Q: What does r2SCAN+rVV10 give for trigonal Zn₂CaAs₂ (P3̄m1)?
A: The calculated energy gap is 0.9 eV.